[r2SCAN+rVV10] otherwise H-covered Si(111), reaction SbH3(g) → SbH2* + H* (dissociative adsorption) at two neighbouring top atoms (bare Si and bare Si), 1.15 nm² cell: d_Sb-Si (new bond, final state) = 2.60 Å, d_H-Si (new bond, final state) = 1.50 Å
[r2SCAN+rVV10//rev-vdW-DF2] orthorhombic TiSi in No. 62, (210)-oriented surface, outer planes as cut: Ti2/Si2/Si2/Ti2 at depths of 0.0/0.1/1.8/1.9 Å, axes: 6.5 × 3.6 × 5.0 Å (remark: not checked against measurements): E_vac − EF = 3.92 eV
[PBE0-D3(BJ)] gaseous PbBr2: interatomic distance between the central lead atom and the bromine atom of the ligand = 2.598 Å, IAO net atomic charge on the central lead atom = 0.71 e, q_Bader(Pb), central atom = 1.06 e
[LAK on r2SCAN geometries] a-In-Ga-O (cation ratio In:Ga = 1:1), O atom (bonded to 3 In and 1 Ga; 2.52 Å from the defect) at an O vacancy holding two H (charge 0; as two H on metals; the missing O was bonded to 1 In and 2 Ga; nearest metals Ga at 1.9 Å, Ga at 2.0 Å, In at 2.2 Å, In at 3.5 Å and Ga at 3.7 Å) (remark: such values missed their lab check; a learned potential made the glass): ¹⁷O QCC (C_Q) = 3.03 MHz
[LAK on r2SCAN geometries] amorphous InGaZnO4, In atom (bonded to 6 O; to 5 O without the defect; 3.15 Å from the defect) at interstitial H (charge +1; as a hydroxyl; nearest metals Zn at 2.3 Å, Zn at 2.3 Å, Zn at 2.6 Å, Zn at 2.6 Å and In at 2.8 Å) (remark: such values missed their lab check, which had only other elements; a learned potential made the glass): ¹¹⁵In quadrupolar coupling constant C_Q = -239 MHz
[r²SCAN] amorphous indium gallium zinc oxide with an atomic ratio of In:Ga:Zn = 3:1:2, O atom (bonded to 1 Ga and 3 Zn; 3.65 Å from the defect) at an O vacancy holding one H (charge -1; as H on metal; the missing O was bonded to 2 In and 1 Ga; nearest metals Ga at 1.8 Å, In at 2.2 Å, In at 2.4 Å, Ga at 3.4 Å and Zn at 3.5 Å) (remark: not checked against measurements; a learned potential made the glass; it may ionize in a larger cell; metals trap two of the electrons, and in HSE06 such forms are almost never as stable as charge +1; without the cell's charged background, about 0.2 eV higher per unit of positive charge; with the core hole its sign may differ): O 1s BE shift (initial state only) vs. mean O BE of the defect-free film = 0.40 eV, ΔEB(O 1s, initial state) with respect to the same site in the defect-free cell = -0.14 eV
[r2SCAN+rVV10] clean MgO(100) with adsorbed CF2, coverage 0.71 per nm², intact (remark: at best metastable, as a reacted form is lower in r2SCAN+rVV10): closest bonding distance of adsorbate F to surface Mg = 2.22 Å, closest bonding distance of adsorbate C to surface Mg = 2.15 Å, closest bonding distance of adsorbate C to surface O = 1.40 Å, maximum adsorption-induced C–F bond length change = 0.150 Å
[ωB97M-V//ωB97X-D3(BJ)] unimolecular decomposition (COF)2⁻ → O + CFCFO⁻ in vacuum, parent molecule: oxalyl fluoride (remark: not checked against measurements): dissociation energy (T = 0 K) = 6.84 eV
[r²SCAN] BaCuSn2 in Cmcm, r2SCAN structure, axes c < a < b: ρ₀λ product along a (constant mean free path approximation) = 16.3 ×10⁻¹⁶ Ω m², (ρ₀λ)_b, constant mean free path = 42.6 ×10⁻¹⁶ Ω m², ρλ along the c axis at constant λ = 15.0 ×10⁻¹⁶ Ω m², resistivity × mean free path (constant MFP, based on direction-averaged conductivity) = 19.8 ×10⁻¹⁶ Ω m²
[HSE06 (partly with r2SCAN force constants) + T-matrix and Boltzmann transport] cubic BN, point defect As_N, charge +2, no free-carrier scattering (remark: the same calculation in r2SCAN missed its lab check on dopants that give free carriers; the defect's scattering is probably a little low; rough, as it's largely extrapolated to long waves; rough, as its electronic state depends on the k-points; the force constants are rough): phononic thermal conductivity at 300 K with 1 × 10²¹ defects per cubic centimetre = 81.4 W m⁻¹ K⁻¹
[HSE06 on r2SCAN+rVV10 geometries] 180° wall between polar domains on the (21-30) plane of wurtzite CdSe, an IDB* with a kink every 2½ cells, whose step moves those kinks, at +3% biaxial strain across the polar axis (remark: not checked against measurements; small changes of the gap are unreliable): theoretical VBM–CBM gap (of a single domain, on the supercell's k-mesh) = 1.37 eV, theoretical VBM–CBM gap (with the walls, on the supercell's k-mesh) = 1.37 eV, valence-band offset relative to a single domain = 0.02 eV, Ec − Ec(single domain) = 0.02 eV
[harmonic transition-state theory on r2SCAN+rVV10//rev-vdW-DF2] the reaction CH2NH2* → CH2* + NH2* on Al-terminated RuAl(100) (remark: the same calculation in rev-vdW-DF2 missed its lab check on barriers; a stray imaginary mode, so a lower structure may lie near): 200 °C forward rate constant, log10(k/s⁻¹) = 1.6, 300 °C forward rate constant, log10(k/s⁻¹) = 4.1, 400 °C forward rate constant, log10(k/s⁻¹) = 5.9, log10 of the reverse rate constant in s⁻¹ at 300 °C, per site at unit coverages = 2.8